| crystal | symmetry | system | theory | remark | highest Γ-point phonon frequency [cm⁻¹] |
|---|---|---|---|---|---|
| CoSrSi | P4/nmm | - | MACE-MPA-0 (machine-learned potential) | without LO-TO splitting | 281 |
| YAsTe | P4/nmm | at 4.5 GPa | vdW-DF2 | without LO-TO splitting | 180 |
| Mo$_2$Nb$_2$CN$_2$ | Imm2 | - | PET-MAD-S 1.6 (machine-learned potential) | without LO-TO splitting | 633 |
| Ag$_2$HPS$_4$ | P1 | - | PET-MAD-S 1.6 (machine-learned potential) | without LO-TO splitting | 2539 |
| Mo$_2$TiSi$_2$C$_5$ | P3m1 | - | r²SCAN | without LO-TO splitting | 796 |
| PdCo2Sn4 | R-3m | - | r²SCAN | without LO-TO splitting | 213 |
| Zn$_2$HgMgTe$_4$ | P$\bar{4}$m2 | - | GGA-PBEsol | without LO-TO splitting | 280 |
| L12-ordered PtFe$_3$ | - | +3% (111) biaxial strain | GGA-PBEsol | without LO-TO splitting | 282 |
| SnZr$_2$S$_2$Se$_4$ | P3m1 | uniaxial [11$\bar{2}$0] strain of -1.2% | rVV10 | without LO-TO splitting | 307 |
| AuSi | Immm | fixed CuSi cell | HSEsol | without LO-TO splitting | 619 |
| Al$_2$Ru$_4$NbTi | Pmm2 | - | SevenNet-l3i5 (machine-learned potential) | without LO-TO splitting | 333 |
| NbTaHf$_2$C$_4$ | Cmmm | - | GGA-PBEsol | without LO-TO splitting | 728 |
| CuRb$_3$I$_2$ | Immm | biaxially strained by +1.5% in the (001) plane, cell otherwise fixed | SG4 | without LO-TO splitting | 71 |
| Al$_2$Sc$_2$InYN$_6$ | Cm | - | r²SCAN | without LO-TO splitting | 689 |
| RbGeSbBr$_6$ | P312 | uniaxial [0001] strain of +2% | GGA-PBEsol | without LO-TO splitting | 192 |
| rock-salt TiC | Fm$\bar{3}$m | uniaxial [111] strain of +2% | HSE | without LO-TO splitting | 525 |
| MgIr2Sn2 | P-3m1 | -1.5% biaxial strain in the (11-20) plane | HSE | without LO-TO splitting | 321 |
| In$_3$Ni$_2$Co | P4/mmm | - | r²SCAN | without LO-TO splitting | 191 |
| Hf3ZrCN3 | Pm-3m | +1.6% biaxial strain in the (110) plane, other dimensions held | PET-OMat-S (machine-learned potential) | without LO-TO splitting | 543 |
| Cu$_2$BaP$_4$ | Fddd | fixed BaAu$_2$P$_4$ cell | MACE-MPA-0 (machine-learned potential) | without LO-TO splitting | 339 |
| Al$_3$AuMg$_2$ | R$\bar{3}$m | - | GGA-PBEsol | without LO-TO splitting | 431 |
| CoFeMoSi | F$\bar{4}$3m | - | BEEF-vdW | without LO-TO splitting | 291 |
| Cu$_2$CaSiS$_4$ | I$\bar{4}$2m | uniaxial [100] strain of +1.6% | DFT-LDA | without LO-TO splitting | 523 |
| V5Pd | Cmmm | -1.5% uniaxial strain along [001] | GGA-PBEsol | without LO-TO splitting | 293 |
| Sc2AlN3 | I4/mmm | - | PET-MAD-S 1.6 (machine-learned potential) | without LO-TO splitting | 731 |
| IrCo$_5$ | C2/m | - | r²SCAN | doubtful; without LO-TO splitting | 284 |
| Au$_7$Pd | Fm$\bar{3}$m | - | r²SCAN | without LO-TO splitting | 156 |
| AlScBa | I4/mmm | - | HSE | without LO-TO splitting | 252 |
| Al3InS6 | Cm | +2% biaxial strain in the (001) plane | r²SCAN | without LO-TO splitting | 508 |
| Mo$_4$Ta | I4/m | - | CHGNet 0.3.0 (machine-learned potential) | without LO-TO splitting | 167 |
| RuHf$_2$ | P4/mmm | fixed Ta$_2$Ru cell | HSE | without LO-TO splitting | 248 |
| AlIn$_3$As$_2$Sb$_2$ | Cmm2 | - | GGA-PBEsol | without LO-TO splitting | 307 |